Computed values

W(110)-(2×1)-O (0.5 ML, threefold hollow sites), reaction MoCl5 → MoCl4* + Cl* at a full inhibitor layer of aniline (bound by aniline → C6H6N* + ½ H2; 3.5 per nm²), less one molecule per cell,, 1.70 nm² supercell; rev-vdW-DF2//r²SCAN+rVV10 (remark: not checked against measurements; a structure isn't fully relaxed; its electronic state is in doubt); reaction energy with the products still adsorbed, referenced to the separated reactants -1.82 eV
amorphous HfO₂ surface bearing 6.7 OH groups per nm², reaction Hf(NMe2)4 → HfC8H24N4(H)* (in which the surface's O-H bond parts, with what it took from the surface in brackets; Hf(NMe2)4 = tetrakis(dimethylamido)hafnium) at a full inhibitor layer of butyltrihydroxysilane (bound by Si(nBu)(OH)3 + OH* → SiC4H11O3* + H2O; 4.2 per nm²), less one molecule per cell,, 1.19 nm² supercell; ωB97M-V//r²SCAN+rVV10 (remark: not checked against measurements; one patch of a glass that a learned potential made; the reference layer relaxed to a lower form); reaction energy with the products still adsorbed, referenced to the separated reactants -1.82 eV